| Formula | Functional | C-F bond length in the transition state (breaking bond) [Å] | Modulus of the imaginary harmonic frequency of the transition structure on a rigid slab [cm-1] | net atomic Bader charges summed over the adsorbate in the transition state [e] | ZPE correction to the forward barrier [eV] |
|---|---|---|---|---|---|
| CF4* dissociation to CF3* + F* at the (111) surface of rhodium | rev-vdW-DF2 | 2.33 | 123 | -0.51 | -0.10 |